an extra B atom in amorphous Ta36Si14N50, mean over cells, at the highest saddle of the easiest endless path / DFT (r2SCAN) (remark: a learned potential made the glass) / r_min from B to the host 1.61 Å / coordination number of B 5.3